Computed values

Si-C bond breaking by F⁻ in the water-solvated Si(CH3)(OH)2-CH3 cluster model of a low-dielectric-constant organosilicate, 3 additional explicit water molecules, 1 M etchant, associative mechanism by ωB97M-V/C-PCM//B3LYP-D4 (remark: this method missed its lab check) => Gibbs free energy barrier at 25 °C (largest rise from the reactants or any preceding minimum) 160.0 kJ mol⁻¹, per-bond log10 TST rate (rate in s⁻¹) for 1 M etchant at T = 25 °C -15.2
gaseous Pt(CO)3(SMe2), name: tricarbonyl(dimethyl sulfide)platinum by G0W0@ωB97X-D3(BJ)//ωB97X-D3(BJ) (remark: not checked against measurements) => BE of occupied level 1 (levels counted from the highest, degeneracies grouped) 7.9 eV, BE of occupied level 2 (levels counted from the highest, degeneracies grouped) 8.4 eV, BE of occupied level 3 (levels counted from the highest, degeneracies grouped) 10.2 eV, BE of occupied level 4 (levels counted from the highest, degeneracies grouped) 10.3 eV, BE of occupied level 5 (levels counted from the highest, degeneracies grouped) 10.8 eV, BE of occupied level 6 (levels counted from the highest, degeneracies grouped) 12.7 eV
m-hafnium oxide, pair made of niobium substituting for hafnium and an interstitial hydrogen atom, charge +1, spin 1/2, about C1 symmetry, nucleus: Nb with 7 O at 2.05 to 2.20 Å and 1 H at 2.33 Å, part of the defect and with the most spin by hybrid DFT (HSE06) (remark: transition-metal guests' couplings missed their lab check; much of the isotropic part may be the PAW potential's error; the PAW potential put a test molecule's isotropic part far off; the orbital term is left out, and may be large) => smallest-magnitude ⁹³Nb A-tensor eigenvalue -133 MHz, principal component of A(⁹³Nb) with the second-largest absolute value -191 MHz, ⁹³Nb principal hyperfine coupling constant of largest magnitude -470 MHz, A_iso,core(⁹³Nb) -49.3 MHz
SiHF2-SiH3 + HF2⁻ + NH4⁺ (aqueous Si–Si cleavage, Si cluster model), 1 M pre-complexed etchant, +3 explicit H2O, associative route by DLPNO-CCSD(T)/CBS//B3LYP-D4 plus ωB97M-V/SMD solvation (remark: this method missed its lab check) => Gibbs free energy barrier at 25 °C (largest rise from the reactants or any preceding minimum) 75.0 kJ mol⁻¹, lg(k/s⁻¹) per bond from Eyring theory at 25 °C and c(preassociated etchant) = 1 mol/L -0.4
Cd-doped GaAlAs2 (P-4m2, 6.25% of Ga sites substituted, 6.8×10²⁰ cm⁻³), atomically ordered alloy, neutral dopants on a regular lattice, r2SCAN cell of the dopant-free crystal, SOC off by TASK on r2SCAN geometries (remark: the same calculation in HSE06 missed its lab check) => optical effective mass along c of the undoped host in the rigid-band approximation at the same hole concentration 0.475 m0, rigid-band basal-plane (⊥ c) hole optical mass of the dopant-free host at the same carrier concentration 0.480 m0
amorphous indium-zinc oxide (1:1 In:Zn), O atom (bonded to 3 In and 1 Zn; 3.03 Å from the defect) at an O vacancy (charge 0; the missing O was bonded to 2 In and 2 Zn; nearest metals In at 1.7 Å, In at 2.0 Å, Zn at 2.1 Å, Zn at 2.5 Å and In at 3.6 Å) by HSE06 on r2SCAN geometries (remark: such values missed their lab check; a learned potential made the glass) => ¹⁷O quadrupolar coupling constant C_Q 2.49 MHz
Mg_Al defect near the interface between amorphous Al2O3 and the amorphous InGaZnO4 beneath it, 0.5 Å deep in the a-Al2O3 layer measured from interface 2, bonded to 4 O by hybrid DFT (HSE06) (remark: one site in one model; a metastable level; not converged with the cell's size; this method missed its lab check) => defect level (0/-1) above EV of a-InGaZnO4 1.15 eV, separation between the amorphous InGaZnO4 conduction-band edge and the 0/-1 trap level, EC − Et 1.47 eV, defect level (0/-1) above EV of a-Al2O3 1.01 eV, separation between the amorphous Al2O3 conduction-band edge and the 0/-1 trap level, EC − Et 4.43 eV
amorphous In-Zn oxide (In:Zn = 5:1), O atom (bonded to 4 In at 2.07 to 2.23 Å), defect-free, quenched sample 3 by DFT (r2SCAN) (remark: such values missed their lab check; a learned potential made the glass; the sign means little, as η is near 1) => ¹⁷O quadrupolar coupling constant C_Q -1.48 MHz, asymmetry parameter η of the electric field gradient tensor 0.94
reaction Mo(PhEt)2* → Mo(PhEt)* + PhEt* on Mo(321) precovered with 9.0 NH per nm², 1.67 nm² cell, PhEt: ethylbenzene by r2SCAN+rVV10//rev-vdW-DF2 (remark: the same calculation in rev-vdW-DF2 missed its lab check on clean surfaces' barriers; the saddle has no imaginary mode on a rigid slab; the layer rearranges into a higher form than its reference, and a lower one may exist; the search may have missed a lower arrangement of the layer; getting through the layer probably has a higher barrier; it binds differently on the clean surface; the top lies below the separated reactants or products) => ΔΔE_TS (covered − clean, each vs. gas phase) 4.92 eV
unsupported (0001) nanosheet of 7 cation layers taken from the wurtzite polymorph of AlN (P6_3mc), 2×2 cell, 3 OH⁻ on the positive face and 3 H⁺ on the negative face, 1 Y substituting Al per 33 Å² cell, dopants in the outermost cation layer of the negative face by LDA on r2SCAN+rVV10 geometries (remark: the same calculation in r2SCAN+rVV10 missed its lab check; includes a lasting rearrangement of the host) => segregation energy relative to the middle of the film (negative = favorable) 0.086 eV per Y
the reaction SiH3N(CH3)2* → N(CH3)2* + SiH3* on Ru/Si-terminated CsCl-type RuSi(110) precovered with 7.2 Cl per nm², 0.97 nm² cell by harmonic transition-state theory on optB88-vdW//rev-vdW-DF2 (remark: the same calculation in rev-vdW-DF2 missed its lab check on clean surfaces' barriers; the surface itself rearranges; the layer rearranges into a higher form than its reference, and a lower one may exist; the barrier may be too high, as the path starts above the reactants' lowest state; only an estimate, as no saddle converged; may be too fast, as any rise to the separated fragments isn't counted) => log10 k_fwd (s⁻¹) at 200 °C -20.6, log10 k_fwd (s⁻¹) at 300 °C -15.1, log10 k_fwd (s⁻¹) at 400 °C -11.1
gaseous Te(NH2)(NEt2)⁺, doublet, cation of: amido(diethylamido)tellurium by ωB97X-D3(BJ) (remark: the ion is at best metastable) => Hirshfeld charge q(Te) 0.56 e, net Hirshfeld charge on the amido (NH2) group 0.05 e, net Hirshfeld charge on the diethylamide ligand 0.39 e, Hirshfeld spin population on the Te atom 0.40, sum of Hirshfeld atomic spin populations over the amido ligand 0.02, NEt2 Hirshfeld spin population 0.58
first transition state for Si-N bond cleavage in the silicon nitride cluster model Si(NHSiH3)3-NH2 by NH3 in water, 3 further explicit waters, etchant at 1 mol/L, associative path; at this point: Si-O forms and H transfer by ωB97M-V/SMD//B3LYP-D4 => Wiberg bond order (WBO) of the silicon–nitrogen bond to the leaving group 0.72, IAO-derived charge of the silicon center 1.69 e, IAO partial charge of the leaving nitrogen atom -0.99 e, Wiberg index for the partially formed Si-O bond 0.30
Ru(0001) with no preadsorbed species, band of the rock of CH3 bonded to N (the highest in wavenumber of 3 such; one mode per cell) at the reacting site before the step NMe2* → NMe* + CH3* (earlier: NMe2 is adsorbed alone), slab model with a cell area of 1.0 nm² by rev-vdW-DF2 (remark: such values missed their lab check in r2SCAN+rVV10) => harmonic wavenumber 1168 1/cm
dissociation of adsorbed HCO into CH* and O* on Ni-terminated δ-Ni2Si(100) (lattice parameters b < a < c) bearing 15.3 Si atoms per nm², periodic surface cell of 1.05 square nanometres by rev-vdW-DF2 => C-O separation at the saddle point for the dissociating bond 1.76 angstrom, ν‡ (magnitude of the imaginary frequency, fixed slab) 403 1/cm, net adsorbate charge at the transition state from Bader analysis -2.43 e, E_ZPE(TS) − E_ZPE(IS) -0.06 eV
polar orthorhombic (Pca21) Hf0.5Zr0.5O2 with Sc on 12.5% of the cation sites and Mo on 6.25% of the cation sites, stress-free, one quasi-random Hf13Zr13Sc4Mo2O64 cell by r2SCAN+rVV10 => one third of the trace of the static dielectric tensor at fixed strain 24.5, ε11^S (static, a = long axis) 20.3, low-frequency dielectric constant along [010], clamped cell 26.4, clamped static relative permittivity along the polar axis c 26.7